interstitial F at the coincidence interface of tetragonal MoSi2(110) with Ti(0001), one solute atom per 0.71 nm², matched at 4:9 surface cells, rotated by 0.1°, Ti strained by 2.8% and 2.5% by DFT-r2SCAN (remark: not checked against measurements; an idealized interface, with no sites tried inside the Ti; the conductor would break within itself first) -> free-surface segregation energy (interstitial, bulk MoSi<sub>2</sub> reference, solute on the MoSi<sub>2</sub> fracture face, negative = binding) -6.34 eV
hydrogen interstitial at the coincident-site interface joining the tetragonal polymorph of MoSi<sub>2</sub>(110) to the N-terminated TiN(111) face, one solute atom per 0.71 nm², matched at 4:9 surface cells, rotated by 0.1°, TiN strained by 0.9% and 0.6% by DFT-r2SCAN (remark: not checked against measurements; an idealized interface, with no sites tried inside the TiN; the fracture surfaces are metastable) -> free-surface segregation energy (interstitial, bulk MoSi<sub>2</sub> reference, solute on the MoSi<sub>2</sub> fracture face, negative = binding) -2.12 eV
N incorporated interstitially at the interface of a commensurate heterostructure of tetragonal MoSi<sub>2</sub>(110) and Ta-terminated WC-type TaN(0001), one solute atom per 0.71 nm², matched at 4:9 surface cells, rotated by 0.1°, TaN strained by 2.8% and 2.5% by DFT-r2SCAN (remark: not checked against measurements; an idealized interface, with no sites tried inside the TaN; the host has moments that may be an artifact; the conductor would break within itself first) -> free-surface segregation energy (interstitial, bulk MoSi<sub>2</sub> reference, solute on the TaN fracture face, negative = binding) -6.24 eV
interstitial O at the coincidence interface of tetragonal MoSi2(110) with bcc Ta(110), one solute atom per 1.06 nm², matched at 3:7 surface cells, rotated by 24.7°, Ta strained by 1.4% and -3.1% by DFT-r2SCAN (remark: not checked against measurements; an idealized interface, with no sites tried inside the Ta; the conductor would break within itself first) -> free-surface segregation energy (interstitial, bulk MoSi<sub>2</sub> reference, solute on the MoSi<sub>2</sub> fracture face, negative = binding) -4.75 eV
interstitial C at the coincidence interface of tetragonal MoSi2(110) with Ru(0001), one solute atom per 1.24 nm², matched at 7:19 surface cells, rotated by 4.2°, Ru strained by 1.6% and 1.3% by DFT-r2SCAN (remark: not checked against measurements; an idealized interface, with no sites tried inside the Ru; the conductor would break within itself first) -> free-surface segregation energy from an interstitial site in bulk MoSi2 (negative if bound) (solute on the Ru fracture surface) -4.67 eV
interstitial N at the coincidence interface of tetragonal MoSi2(110) with two sheets of graphene, one solute atom per 0.71 nm², matched at 4:13 surface cells, rotated by 13.9°, graphene strained by 2.1% and 1.8% by r2SCAN+rVV10 (remark: not checked against measurements; an idealized interface, with no sites tried inside the graphene) -> free-surface segregation energy (interstitial, bulk MoSi<sub>2</sub> reference, solute on the MoSi<sub>2</sub> fracture face, negative = binding) -4.67 eV